the reaction Al(CH3)3* → Al(CH3)2* + CH3* on Al-terminated RuAl(100) precovered with 22.3 Ru per nm², 1.07 nm² cell by r²SCAN+rVV10//rev-vdW-DF2 (remark: this method puts whole depositions too far uphill; the program warned about an electronic state; an adsorbed state may be short-lived; it may split as it lands; the surface itself rearranges; the layer rearranges into a lower form than its reference; the layer has a lower arrangement that the search missed; the layer is metastable) => ΔE of reaction with adsorbates at infinite separation -0.39 eV
InS monolayer with the GaSe structure on polar monolayer In₂S₃ with the α-In₂Se₃ structure, 1×1 on 1×1 cells, the polar layer strained to fit, the polar layer's dipole away from GaSe-type InS, which lies on its sixfold side by r²SCAN+rVV10 (remark: not checked against measurements) => calculated energy band gap 0.89 eV
layered hexagonal (held flat) AlN with Ca on 8.33% of the cation sites and Hf on 8.33% of the cation sites, clamped to the wurtzite phase's (0001) plane at -2% biaxial strain, one quasi-random Al40Ca4Hf4N48 cell by r²SCAN+rVV10 (remark: not checked against measurements) => relative energy (wurtzite film = 0) 513.7 meV per formula unit
the gas-phase oxidative addition NbHCp2 + Si2H6 → NbH(SiH3)2Cp2 by r²SCAN-D4//ωB97X-D3(BJ) (remark: the same calculation in ωB97M-V missed its lab check on transition metals' reaction enthalpies) => enthalpy change from reactants to products at 298 K -152.9 kJ mol⁻¹
TaB₂ [P6/mmm, no. 191], Cl bound to the Ta vacancy, Cl next to 10 B and 2 Ta, including the vacancy's formation, Cl taken from Cl2 gas, removed Ta referred to the pure element by RPBE on rescaled r²SCAN geometries (remark: not checked against measurements; the real crystal is probably full of vacancies, unlike this ideal one) => dissolution energy neglecting zero-point vibrations 6.83 eV, solution energy E_sol with r²SCAN ZPE 6.87 eV
gas-phase abstraction Cu(P(CH3)3)(acac) + CH3 → Cu(P(CH2)(CH3)2)(acac) + CH4, acac: acetylacetonate by r²SCAN-D4//ωB97X-D3(BJ) (remark: the same calculation in ωB97M-V missed its lab check on activation energies) => enthalpy of the doublet transition state relative to the separated reactants at 298 K 31.8 kJ mol⁻¹
[Co(SO₄)(H₂O)₅]⁺(aq) + SO₄²⁻(aq) ⇌ [Co(SO₄)₂(H₂O)₄]⁻(aq) + H₂O, ligand, in any protonation state: sulfate by ωB97M-V/C-PCM//B3LYP-D4 with no outer waters (remark: the same calculation in ωB97M-V/SMD missed its lab check) => log K for binding at 25 °C 24.6
pre-reactive complex for the protonolysis reaction Ti(CH₃O)₂F₂ + CH₃OH → Ti(CH₃O)₃F + HF in the gas phase, singlet by ωB97X-D3(BJ) => H-F bond distance (bond that forms during the reaction) 2.45 Å, H–F Mayer BO (bond made in the reaction) 0.00
polar o-phase (Pca21) Hf₀.₅Zr₀.₅O₂ (101) film with 8 layers of metal ions and vacuum on both sides, polar axis c, Hf and Zr in alternate planes, with 1 × (3 O replaced by 2 N) on each face per 37 Å² cell, faces named by its polarization as cut by PBEsol on r²SCAN+rVV10 geometries (remark: not checked against measurements) => total energy of the corresponding bulk phase relative to the bulk m-phase (P21/c) 55.2 meV per cation
tetragonal (P42/nmc) phase of Hf₀.₅Zr₀.₅O₂ doped with Pr on 12.5% of cation sites, with 3.12% of the O sites vacant for charge compensation, stress-free, one quasi-random Hf14Zr14Pr4O62 cell by GGA-PBEsol (remark: not checked against measurements; the tetragonal cell is distorted, and is tetragonal only on average) => short lattice constant of the pseudocubic cell 5.127 Å, intermediate pseudocubic lattice constant 5.130 Å, largest of the three pseudocubic cell lengths 5.165 Å
α-Al2O3 [R-3c], Ca on Al's site next to Hf on Al's site, charge -2 by r²SCAN (remark: such values missed their lab check) => initial-state ΔBE(O 1s) vs. defect-free crystal (single atom at r = 1.3 Å from defect center) -1.89 eV, initial-state ΔBE(O 1s) vs. defect-free crystal (single atom at r = 1.6 Å from defect center) -1.53 eV, initial-state ΔBE(O 1s) vs. defect-free crystal (single atom at r = 2.2 Å from defect center) -0.96 eV, initial-state ΔBE(O 1s) vs. defect-free crystal (single atom at r = 2.6 Å from defect center) -1.92 eV, initial-state ΔBE(O 1s) vs. defect-free crystal (single atom at r = 2.7 Å from defect center) -1.25 eV, initial-state ΔBE(O 1s) vs. defect-free crystal (single atom at r = 2.9 Å from defect center) -1.74 eV
aqueous [Zr(C₂H₄NO₂)(C₂H₅NO₂)(OH)(H₂O)₃]²⁺ ion, pentagonal bipyramidal, singlet, ligand bound by 1 amine N and 2 carboxyl O, protonated at amine N; ligand, in any protonation state: glycinate by B3LYP-D4/C-PCM with no outer waters => O–H bond length of the H with the most positive partial charge 0.972 Å, E_ZPE 634.7 kJ mol⁻¹, co-ordination number of the zirconium centre 7